{"formula": "InPt8La3", "sg": "R3m, No. 160", "xc": "r2SCAN", "states at Fermi level with spin-orbit coupling [per eV per atom]": 0.52}
{"formula": "Zr6IrIn2", "sg": "P-62m", "xc": "r2SCAN", "states at Fermi level with spin-orbit coupling [per eV per atom]": 1.06}
{"formula": "NiTeSe2", "sg": "R-3m", "xc": "r2SCAN", "states at Fermi level with spin-orbit coupling [per eV per atom]": 0.53}
{"formula": "Pt5Pd4Co", "sg": "P4/mmm, No. 123", "xc": "r2SCAN", "states at Fermi level with spin-orbit coupling [per eV per atom]": 1.30}
{"formula": "Hf5CuZn4", "sg": "P4/mmm", "xc": "r2SCAN", "states at Fermi level with spin-orbit coupling [per eV per atom]": 0.53, "cohesive energy with spin-orbit coupling [eV/atom]": 4.19}
{"formula": "Zr3Te", "sg": "P21/m", "xc": "r2SCAN", "states at Fermi level with spin-orbit coupling [per eV per atom]": 0.78}
{"formula": "Fe5WV4", "sg": "P4/mmm, No. 123", "xc": "r2SCAN", "states at Fermi level with spin-orbit coupling [per eV per atom]": 0.77, "cohesive energy with spin-orbit coupling [eV/atom]": 4.91}
{"formula": "In8Au3Ba3", "sg": "Immm, No. 71", "xc": "r2SCAN", "states at Fermi level with spin-orbit coupling [per eV per atom]": 0.43}